crystal, system, functional, remark, C_Q(⁷¹Ga) [MHz]
amorphous oxide of Ga and Zn in the atomic ratio 5:1, "Ga atom (bonded to 4 O; 2.93 Å from the defect) at an O vacancy holding one H (charge +1; as H on metal; the missing O was bonded to 2 Ga and 1 Zn; nearest metals Ga at 1.8 Å, Ga at 2.2 Å, Zn at 2.4 Å, Ga at 2.9 Å and Ga at 3.1 Å)", LAK on r²SCAN geometries, such values missed their lab check; a learned potential made the glass, 14.2
amorphous oxide of In and Ga in the atomic ratio 1:5, "Ga atom (bonded to 4 O; 3.22 Å from the defect) at an O vacancy (charge +2; the missing O was bonded to 1 In and 2 Ga; nearest metals Ga at 1.7 Å, Ga at 2.3 Å, In at 2.5 Å, Ga at 3.0 Å and Ga at 3.2 Å)", HSE06 on r²SCAN geometries, such values missed their lab check; a learned potential made the glass, -20.7